* tetragonal Al4 La1 Nb2 (space group I4/mmm, no. 139): DFT-r2SCAN mean energy of a set of vacancies 1.80 eV
* orthorhombic Lu1 N4 Pa3 (space group Cmmm, no. 65), (310) face: DFT-r2SCAN surface energy 2.0 J/m2
* orthorhombic B1 C1 Y1 (space group Cmcm, no. 63): DFT-PBEsol bulk modulus 141 GPa
* rhombohedral N3 V12 W1 (space group R3̄, no. 148): DFT-r2SCAN bulk modulus 233 GPa
* AcTaO4 (space group C2/c), (010) surface, against: InP: band alignment (HSE06, as a correction to r2SCAN) barrier for electrons from InP by HSE06 2.53 eV, barrier for holes from InP by HSE06 1.94 eV, limiting barrier from InP by HSE06 at the most stable face 1.94 eV
* CsRh4Ge3 (space group P4/nmm): r2SCAN+rVV10 net magnetic moment 0.0 μB/atom
* monoclinic F2 O2 Sn3 (space group C2/c, no. 15), hydrogen in an interstitial position (Hᵢ): r2SCAN+rVV10, against HSE06's band edges defect's donor level, below the conduction-band bottom 0.57 eV, defect's acceptor level, above the valence-band top 0.74 eV, defect's deepest level, from the nearer band edge 0.57 eV, formation energy of interstitial H⁺ at the valence-band top 1.18 eV
* Cd3Zn(SH)SeS2Cl (space group P21/m): HSE06+D3 calculated least direct gap 2.42 eV, calculated band gap with spin-orbit coupling 2.40 eV, density 4.46 g/cm³, energy above competing phases 47 meV/atom
* monoclinic Hf13 Li5 N16 (space group P2/m, no. 10): DFT-r2SCAN volume 11 Å³/atom
* triclinic Ba1 La2 O4 (space group P1, no. 1): derived from HSE06, and from the study of self-trapping (r2SCAN, with the carrier's self-interaction removed), with any spin-orbit correction calculated band gap, with any spin-orbit shift, less the depth of the self-trapped hole's level 2.86 eV
* monoclinic Cs1 Hf6 N12 Rb1 Sc4 (space group P2/m, no. 10): DFT-r2SCAN (remark: with most of the surface rearranged) elongation of the equilibrium shape 1.32
* cubic Al1 O6 Sb1 Sr2 (space group Fm3̄m, no. 225): DFT-r2SCAN density 5.94 g/cm³, cohesive energy 5.46 eV/atom